Computed values

| Formula | Space group | System | Functional | Z(E<sub>F</sub>) from r2SCAN-based G0W0 | Quasiparticle band narrowing at the Fermi energy (G₀W₀ on top of r²SCAN) [%] | Occupied band width W<sub>occ</sub> (G0W0 starting from r²SCAN) [eV] |
|---|---|---|---|---|---|---|
| Al<sub>7</sub>O<sub>9</sub> | C2/m | start: r²SCAN | G0W0@r2SCAN | 0.62 | -2 | 11.50 |